Compound; Space group; Method; Result
TaTiN2; P63/mmc; r²SCAN+rVV10; "ratio of the two largest principal plasma energies (smaller/larger) 0.76; solar-weighted absorptance of a planar surface 44 %; luminous transmittance in daylight (10 nm film) 25 %; −Re(ε)/Im(ε) at a wavelength of 633 nm 0.00; power reflection coefficient at 633 nm 52 %; variation of reflectance R with polarisation at 633 nm 4 points"
CuSe2; Pnnm; r2SCAN meta-GGA; "ratio of the two largest principal plasma energies (smaller/larger) 0.91; solar-weighted absorptance of a planar surface 51 %; −Re(ε)/Im(ε) at a wavelength of 1064 nm 0.99; power reflection coefficient at 1064 nm 67 %; variation of reflectance R with polarisation at 1064 nm 16 points"